We ran r2SCAN with spin–orbit coupling on SrRhCu3 (Cmcm) and found that its orbital magnetic moment of rhodium with spins along the a axis is 0.043 μ_B and its Rh orbital moment for magnetization along the b axis is 0.045 μ_B. When MgIrNbO6 (P42nm) is calculated with r2SCAN meta-GGA, the size of the Ir NMR quadrupolar coupling CQ is 493 MHz and the Ir NQR frequency ν_NQR (highest line) is 249 MHz. We ran r2SCAN with spin–orbit coupling on Ni3Rh2 (Immm) and found that its Rh orbital moment for magnetization along the b axis is 0.069 μ_B and its μ_orb of Rh (spins ∥ c) is 0.068 μ_B. When TlAuPaTe4 (P21/m) is calculated with r2SCAN+rVV10, the zz component of the Au electric-field-gradient tensor in its principal axis system is -18.0 ×10²¹ V/m², the ηQ(Au) is 0.77, the size of the Au NMR quadrupolar coupling CQ is 238 MHz and the Au NQR frequency ν_NQR (highest line) is 130 MHz.